{"compound": "Si at the Σ3 (111)[1-10] symmetric tilt grain boundary in bcc Mo", "system": "substituting for Mo, 5.82 solute atoms per nm²", "method": "r2SCAN", "shortest silicon-molybdenum distance [Å]": 2.40, "silicon solute charge by Bader partitioning [e]": -0.56, "normal expansion relative to the clean grain boundary [Å]": -0.23}